DFT results

## H interstitial near the GeO₂–Ge(110) interface, 4.8 Å into the amorphous GeO2 from interface 2, bonded to 1 O at charge +1, bonded to 1 O at charge -1
r2SCAN meta-GGA results
remark: one site in one model; shallow levels aren't counted; its depth differs with its charge
stable charge state throughout the Ge band gap: 1 e

## O-vacancy defect near the interface between HfO₂ and Ge(001), 2.4 Å into the amorphous HfO2 from interface 1, the upper (001) face of Ge against HfO2, at a site bonded to 3 Hf
r2SCAN meta-GGA results
remark: one site in one model; shallow levels aren't counted; a lower structure may be missing
stable charge state throughout the Ge band gap: 2 e

## H interstitial near the Al₂O₃–Ge(001) interface, 5.8 Å into the amorphous Al2O3 from interface 2, the lower (001) face of Ge against Al2O3, bonded to 1 O at charge +1, bonded to 2 Al at charge -1
HISS results
remark: one site in one model; shallow levels aren't counted; includes a wider rearrangement of the stack
stable charge state throughout the Ge band gap: 1 e

## near-interface Ge DB (three Ge back bonds) with extra F in SiO₂/Ge(001), 1.0 Å into the Ge from interface 2
r2SCAN meta-GGA results
remark: one site in one model; shallow levels aren't counted; a lower structure may be missing
stable charge state throughout the Ge band gap: 0.00 e